| formula | space group | system | functional | remark | energy of substitution [eV] |
|---|---|---|---|---|---|
| Ba3Mg2Zn | P4/mmm | Ga substituting for Zn, 1 in 4 | SevenNet-l3i5 (machine-learned potential) | - | -0.29 |
| copper zinc tin sulfide (Cu2ZnSnS4) | I-42m, #121 | bismuth at the copper position (Bi_{Cu}), 1 in 10 | PET-OMat-S+D3(BJ) (machine-learned potential) | - | 2.29 |
| W7Mo | R-3m | Ta substituting for Mo, 1 in 4 | AM05 | doubtful: it includes the strain energy of another functional's geometry | -0.53 |
| zincblende mercuric telluride | - | bismuth at the mercury position (Bi_{Hg}), 1 in 16 | PET-OMat-S (machine-learned potential) | - | 0.46 |
| Ba2V3O9 | P21 | Ge substituting for O (site 7 of 9), 1 in 18 | r2SCAN | doubtful | 6.26 |
| Ca3SiO | Imma, #74 | arsenic at the oxygen position (As_{O}), 1 in 6 | LDA | doubtful: it includes the strain energy of another functional's geometry | 7.59 |
| Fe5RhPt2 | I4/mmm, #139 | nickel at the rhodium position (Ni_{Rh}), 1 in 4 | MACE-MPA-0 (machine-learned potential) | - | 0.05 |
| RbFeSe2 | C2/c, #15 | chlorine at the selenium position (Cl_{Se}), 1 in 16 | PBEsol | doubtful | -0.47 |
| Pt3Si | C2/m, #12 | bismuth at the silicon position (Bi_{Si}), 1 in 8 | r2SCAN+rVV10 | - | 3.13 |
| La2Pd4GaAs3 | C222, #21 | silver at the palladium position (Ag_{Pd}) (site 3 of 3), 1 in 12 | r2SCAN+D3(BJ)-ATM | - | 1.38 |
| Ca4Pd3Sb8 | P-4m2, #115 | gold at the palladium position (Au_{Pd}) (site 2 of 3), 1 in 6 | LDA | doubtful: it includes the strain energy of another functional's geometry | 0.50 |
| CrIr3 | Pm-3m, #221 | titanium at the chromium position (Ti_{Cr}), 1 in 8 | PBEsol | - | -1.82 |